IrCl(CO)3* + Zn(C2H5)* → Zn(C2H5)Cl* + Ir(CO)3* on Ir(111) by harmonic transition-state theory on r2SCAN+rVV10//rev-vdW-DF2 (remark: the same calculation in rev-vdW-DF2 missed its lab check on barriers; no saddle, and the path may rise further) -> log10 of the forward rate constant in s⁻¹ (200 °C, per site at unit coverages) 11.4, log10 of the forward rate constant in s⁻¹ (300 °C, per site at unit coverages) 11.7, log10 of the forward rate constant in s⁻¹ (400 °C, per site at unit coverages) 11.9
the reaction Rh(MeCp)(chd)* → Rh(cyclo[CH2CHCHCHCHCH])(MeCp)* + H* on Rh(211), chd: 1,3-cyclohexadiene by harmonic transition-state theory on optB88-vdW//rev-vdW-DF2 (remark: the same calculation in rev-vdW-DF2 missed its lab check on barriers; DFT didn't follow the whole path) -> log10 of the forward rate constant in s⁻¹ (200 °C) 12.3, log10 of the forward rate constant in s⁻¹ (300 °C) 12.4, log10 of the forward rate constant in s⁻¹ (400 °C) 12.5, log10 of the reaction probability per collision from the gas (300 °C) 0.0
BI(a) + H(a) → HI(a) + B(a) on Mo(321) by harmonic transition-state theory on optB88-vdW//rev-vdW-DF2 (remark: the same calculation in rev-vdW-DF2 missed its lab check on barriers; only an estimate, as no saddle converged) -> log10 of the forward rate constant in s⁻¹ (200 °C, per site at unit coverages) 2.9, log10 of the forward rate constant in s⁻¹ (300 °C, per site at unit coverages) 4.8, log10 of the forward rate constant in s⁻¹ (400 °C, per site at unit coverages) 6.2
RuCl2(CO)3* + AlH2* → RuCl(CO)3* + AlH2Cl* on Ru(0001) by harmonic transition-state theory on rev-vdW-DF2 (remark: this method missed its lab check on barriers; the barrier may be too low, as DFT didn't follow the whole path) -> log10 of the forward rate constant in s⁻¹ (200 °C, per site at unit coverages) 10.0, log10 of the forward rate constant in s⁻¹ (300 °C, per site at unit coverages) 10.4, log10 of the forward rate constant in s⁻¹ (400 °C, per site at unit coverages) 10.7, log10 of the backward rate constant in s⁻¹ (300 °C, per site at unit coverages) 1.2
the reaction W(N(CH3)2)* → W(CH3NCH2)* + H* on W(110) by harmonic transition-state theory on RPBE//rev-vdW-DF2 -> log10 of the forward rate constant in s⁻¹ (200 °C) 8.3, log10 of the forward rate constant in s⁻¹ (300 °C) 9.2, log10 of the forward rate constant in s⁻¹ (400 °C) 9.8, log10 of the backward rate constant in s⁻¹ (300 °C, per site at unit coverages) 3.5
splitting of Al(CH3)F2* into AlF2* + CH3* on the mixed aluminum/nickel-terminated NiAl(110) surface by harmonic transition-state theory on RPBE//rev-vdW-DF2 -> log10 of the forward rate constant in s⁻¹ (200 °C) 3.3, log10 of the forward rate constant in s⁻¹ (300 °C) 5.0, log10 of the forward rate constant in s⁻¹ (400 °C) 6.1, log10 of the backward rate constant in s⁻¹ (300 °C, per site at unit coverages) 11.8, log10 of the reaction probability per collision from the gas (300 °C) -4.4
CH2NH2* decomposition to CH2NH* + H* on the Si termination of C49-TiSi2(021) in the a < c < b cell setting by harmonic transition-state theory on RPBE//rev-vdW-DF2 (remark: the surface itself rearranges) -> log10 of the forward rate constant in s⁻¹ (200 °C) 0.7, log10 of the forward rate constant in s⁻¹ (300 °C) 2.9, log10 of the forward rate constant in s⁻¹ (400 °C) 4.4, log10 of the backward rate constant in s⁻¹ (300 °C, per site at unit coverages) 3.7
Si3H8* → SiH3SiH2SiH2* + H* on the Mo/Si-terminated (110) surface of tetragonal MoSi2 by harmonic transition-state theory on r2SCAN+rVV10//rev-vdW-DF2 (remark: the same calculation in rev-vdW-DF2 missed its lab check on barriers; an adsorbate has partly split; it probably has a faster way to split) -> log10 of the forward rate constant in s⁻¹ (200 °C) 2.7, log10 of the forward rate constant in s⁻¹ (300 °C) 4.6, log10 of the forward rate constant in s⁻¹ (400 °C) 5.9
reaction CuO(dmap)* → Cu(dmap)* + O* on Cu(111), dmap: 1-dimethylamino-2-propoxide by harmonic transition-state theory on RPBE//rev-vdW-DF2 (remark: the saddle has no imaginary mode on a rigid slab) -> log10 of the forward rate constant in s⁻¹ (200 °C) 10.8, log10 of the forward rate constant in s⁻¹ (300 °C) 11.1, log10 of the forward rate constant in s⁻¹ (400 °C) 11.3, log10 of the backward rate constant in s⁻¹ (300 °C, per site at unit coverages) 11.9
Al–CH3CH(CH2)CH3 bond scission in Al(CH3CH(CH2)CH3)(Me-amd)* yielding Al(Me-amd)* + CH3CH(CH2)CH3* on Al3Sc(111) with Al/Sc termination, Me-amd: N,N'-dimethylacetamidinate by harmonic transition-state theory on optB88-vdW//rev-vdW-DF2 (remark: the same calculation in rev-vdW-DF2 missed its lab check on barriers) -> log10 of the forward rate constant in s⁻¹ (200 °C) 1.4, log10 of the forward rate constant in s⁻¹ (300 °C) 3.7, log10 of the forward rate constant in s⁻¹ (400 °C) 5.3, log10 of the backward rate constant in s⁻¹ (300 °C, per site at unit coverages) 9.0